Computed values

Nb2RuMo (#12) by SG4 -> average volume per atom 15.8 A^3/atom